Task: estimate the DFT-PBEsol result for Ag1 Ti2 [I4/mmm, no. 139] (ε_biax = +3% in the (001) plane, all other strains zero).
Answer: average nearest-neighbor distance 2.851 Å, shortest Ti–neighbor distance in the first coordination shell 2.811 Å and longest Ti–neighbour distance in the first coordination sphere 2.987 Å

Task: estimate the DFT-PBEsol result for Co2 Si2 Zr1 [I4/mmm, no. 139] (at p = 5 GPa).
Answer: volume per atom 12.8 Å^3/atom

When Mg3Sb2 (P-3m1) at ambient pressure is measured, the density is 3.99 g/cm³. When Mg3Sb2 (hexagonal, P-3m1) at ambient pressure is measured, a = 4.582, c = 7.244 Å.
Q: What does DFT-PBEsol give for anti-La2O3-type Mg₃Sb₂ (at p = 3 GPa)?
A: The cell parameter a is 4.471 Å, the lattice parameter c is 7.034 Å, the ρ_calc is 4.315 g/cc, the average nearest-neighbor distance is 2.828 Å, the shortest Mg–neighbor distance in the first coordination shell is 2.781 Å and the longest Mg–neighbour distance in the first coordination sphere is 3.179 Å.

Task: estimate the WC result for As1 Ga2 P1 [R3̄m, no. 166] (cell parameters taken from Al₂PAs).
Answer: density of states within about 0.2 eV of the Fermi energy 0.454 states/eV per atom and mean magnitude of the group velocity on the Fermi surface 8.487 10⁵ m/s

Task: estimate the PET-OMAD-S (machine-learned potential) result for YLuCo6B4 [P6/mmm].
Answer: elastic stiffness constant C44 121.4 GPa, maximum zone-centre vibrational frequency of the computational cell 684.3 cm^-1, mixing energy relative to YCo₃B₂ and LuCo₃B₂ in the P6/mmm structure -0.027 meV per atom, Poisson's ratio (Hill) 0.273, longitudinal sound speed in the polycrystalline material 6.408 km/s and polycrystalline transverse sound velocity 3.579 km/s

Task: estimate the DFT-PBE result for antifluorite Na₂Te (at p = 2 GPa).
Answer: electron band mass 0.22 m₀

Q: What does DFT-PBEsol give for Mo1 Ta1 [Pm3̄m, no. 221]?
A: The elastic stiffness constant C44 is 71.81 GPa, the Poisson's ratio (Hill) is 0.340, the longitudinal sound speed in the polycrystalline material is 5.107 km/s, the polycrystalline transverse sound velocity is 2.514 km/s and the Debye temperature derived from elastic moduli is 331.3 K.

Task: estimate the DFT-PBEsol result for F1 H3 Na4 [Pm3̄m, no. 221].
Answer: heat of formation -0.83 eV per atom